First-principles data

PBEsol + Boltzmann transport with a constant mean free path run on AgInSe2 (space group R-3m, no. 166), r²SCAN geometry (remark: not checked against measurements; it has a gap, or nearly one, in some functional, so may be no metal; the lattice has imaginary phonons at 295 K in one or more functionals) finished: transverse orbital magnetoresistance Δρ/ρ (averaged over three axes, with field times mean free path at 100 T nm) = 2.9 %, transverse orbital magnetoresistance Δρ/ρ (averaged over three axes, with field times mean free path at 1000 T nm) = 130 %, longitudinal orbital magnetoresistance Δρ/ρ (averaged over three axes, with field times mean free path at 100 T nm) = 1.5 %, longitudinal orbital magnetoresistance Δρ/ρ (averaged over three axes, with field times mean free path at 1000 T nm) = 39 %
r2SCAN meta-GGA run on amorphous Ga-Zn oxide (Ga:Zn = 2:1), Ga atom (bonded to 5 O; 3.87 Å from the defect) at an O vacancy holding one H (charge -1; as H on metal; the missing O was bonded to 2 Ga and 2 Zn; nearest metals Ga at 1.1 Å, Ga at 1.7 Å, Zn at 2.5 Å, Ga at 3.2 Å and Zn at 3.4 Å) (remark: not checked against measurements; a learned potential made the glass; metals trap two of the electrons, and in HSE06 such forms are almost never as stable as charge +1; includes a lasting rearrangement of the glass; without the cell's charged background, about 0.2 eV higher per unit of positive charge; with the core hole its sign may differ) finished: initial-state Ga 1s binding-energy shift (relative to its element's mean in the defect-free film) = -0.29 eV, initial-state Ga 1s binding-energy shift (relative to the same atom without the defect) = 0.14 eV
ωB97M-V/SMD//B3LYP-D4 with no outer waters run on VOF5³⁻ (aq), octahedral, one unpaired electron finished: lowest Wiberg bond order from V to F = 0.30, highest Wiberg bond order from V to F = 0.41, Wiberg bond order from V to oxo = 1.79
HSE06 on r²SCAN geometries run on amorphous In-Ga-Zn oxide (In:Ga:Zn = 1:4:1), Ga atom (bonded to 5 O and 1 H; to 6 O without the defect; 1.99 Å from the defect) at an O vacancy holding one H (charge +1; as H on metal; the missing O was bonded to 3 Ga; nearest metals Ga at 1.8 Å, Ga at 2.0 Å, Ga at 2.1 Å, Ga at 2.8 Å and Ga at 3.4 Å) (remark: such values missed their lab check; a learned potential made the glass) finished: quadrupole coupling C_Q of ⁷¹Ga = 17.0 MHz
scalar-relativistic r²SCAN run on an isolated pair of neutral Rb and Ta atoms, lowest electronic state found, spin-unrestricted finished: net number of unpaired spins (0.8 Å apart) = 2, net number of unpaired spins (0.9 Å apart) = 2, net number of unpaired spins (1 Å apart) = 2, net number of unpaired spins (1.1 Å apart) = 0.00, net number of unpaired spins (1.2 Å apart) = 0.00, net number of unpaired spins (1.3 Å apart) = 4
harmonic transition-state theory on r²SCAN+rVV10//rev-vdW-DF2 run on the reaction CH4* → CH3* + H* on Si-terminated Mo5Si3(110) (remark: the same calculation in rev-vdW-DF2 missed its lab check on barriers) finished: log10 of the forward rate constant in s⁻¹ (200 °C) = -0.3, log10 of the forward rate constant in s⁻¹ (300 °C) = 1.4, log10 of the forward rate constant in s⁻¹ (400 °C) = 2.6, log10 of the backward rate constant in s⁻¹ (300 °C, per site at unit coverages) = 0.9, log10 of the reaction probability per collision from the gas (300 °C) = -9.7
r2SCAN meta-GGA run on YAl3N4 (space group Cm, no. 8), point defect P(Al), ordered-alloy cell, site 2a, N coordination number 4, mean interatomic distance to these N atoms 1.96 Å finished: distance from the P atom to its nearest neighbour, N (charge +2) = 1.69 Å, displacement of the P atom from the lattice site (charge +2) = 0.16 Å, distance from the P atom to its nearest neighbour, N (charge 0) = 1.72 Å, displacement of the P atom from the lattice site (charge 0) = 0.36 Å, distance from the P atom to its nearest neighbour, N (charge -2) = 1.86 Å, displacement of the P atom from the lattice site (charge -2) = 0.51 Å
r2SCAN meta-GGA run on a-InGaZnO4 at a low density of 5.24 g/cm³, Zn atom (bonded to 3 O; 3.88 Å from the defect) at an O vacancy holding one H (charge -1; as H on metal; the missing O was bonded to 1 Ga and 2 Zn; nearest metals Zn at 1.6 Å, Ga at 1.7 Å, Zn at 2.1 Å, Zn at 2.8 Å and Zn at 3.7 Å) (remark: not checked against measurements; a learned potential made the glass; it may ionize in a larger cell; metals trap two of the electrons, and in HSE06 such forms are almost never as stable as charge +1; without the cell's charged background, about 0.2 eV higher per unit of positive charge; with the core hole its sign may differ) finished: initial-state Zn 1s binding-energy shift (relative to its element's mean in the defect-free film) = 0.26 eV, initial-state Zn 1s binding-energy shift (relative to the same atom without the defect) = 0.06 eV
r²SCAN+rVV10 run on clean (0001) facet of Ru, pentakis(dimethylamido)tantalum adsorbed on a full inhibitor layer of acetic acid (bound by AcOH → C2H3O2* + ½ H2; 7.6 per nm²), less one molecule per cell,, 1.57 nm² of surface per supercell finished: shortest distance from the molecule's H to an inhibitor's H = 2.27 Å, height of the precursor's Ta above the undisturbed layer's top heavy atom = 4.4 Å, net Bader charge of the adsorbed molecule = 0.01 e
optB88-vdW//rev-vdW-DF2 run on η2-CuAl (space group C2/m) finished: energy of formation = -0.23 eV/atom; vs experiment: formation enthalpy -9.8 kcal/mol (298 K)
r²SCAN+rVV10 run on shorted capacitor of wurtzite Al0.67Sc0.33N (0001) on Ti-ended TiN(111) and under Al(111), 8 cation planes thick, ordered alloy with zigzag chains of the rarer cation, rock-salt TiN and fcc Al strained to fit the film, abrupt single-domain model, polarized away from the top interface, planes counted from the interface that the polarization points away from (remark: not checked against measurements; the bottom electrode is strained by up to 5.6%; an electrode reconstructed) finished: mean cation Bader charge in cation plane 1 = 2.22 e, mean cation Bader charge in cation plane 2 = 2.23 e, mean cation Bader charge in cation plane 3 = 2.22 e, mean cation Bader charge in cation plane 4 = 2.23 e, mean cation Bader charge in cation plane 5 = 2.23 e, mean cation Bader charge in cation plane 6 = 2.23 e
r²SCAN+rVV10 run on CH3-functionalized a-SiO2 with 4.1 Si-CH3 sites per nm², O atom (in O2; bonded to O, and to C of the surface) of reacted O2 (turned into CH3O2 (with CH3 from the slab, on Si)), coverage 0.69 × 10¹⁴ cm⁻² (remark: one small patch, and a learned potential made the glass; other products may be lower) finished: bond length O-O = 1.47 Å, bond length O-C (to the surface) = 1.41 Å, height above the adsorbate-free surface's top heavy atom = -0.6 Å
scalar-relativistic r²SCAN run on two-atom system of uncharged He and Li in free space, lowest state found, E(AB) − E(A) − E(B) (remark: not checked against measurements) finished: interaction energy (2 Å apart) = 0.244 eV, interaction energy (2.2 Å apart) = 0.194 eV, interaction energy (2.4 Å apart) = 0.152 eV, interaction energy (2.6 Å apart) = 0.115 eV, interaction energy (2.8 Å apart) = 0.083 eV, interaction energy (3 Å apart) = 0.059 eV
ωB97M-V/C-PCM//B3LYP-D4 run on the aqueous reaction H2O + GeH2(OH)(SiH3) → GeH2(OH)2 + SiH4, undissociated molecules at 1 mol/L in pure water, no explicit solvent (remark: checked against only a few measurements) finished: Gibbs energy of reaction at 25 °C = -36.5 kJ/mol
r²SCAN+rVV10 run on free-standing (001) nanosheet of β-Ga2O3 (C2/m) containing 4 layers of cations, orientation given in the axes of a 12.2 × 3.0 × 5.8 Å cell, both faces clean (remark: not checked against measurements; it may have no barrier to the lower form; only metastable) finished: mean bond length in cation layer 1 (counted from the face with the higher vacuum level) = 1.923 Å, mean bond length in cation layer 2 (counted from the face with the higher vacuum level) = 1.921 Å, mean bond length in cation layer 3 (counted from the face with the higher vacuum level) = 1.924 Å, mean bond length in cation layer 4 (counted from the face with the higher vacuum level) = 1.908 Å
r2SCAN meta-GGA run on TiSi2 (space group Fddd), Fe migration by the interstitial mechanism, axes a < b < c (remark: not checked against measurements) finished: migration barrier (in all three dimensions) = 1.26 eV, solution energy at the highest saddle (against bulk Fe) = 2.99 eV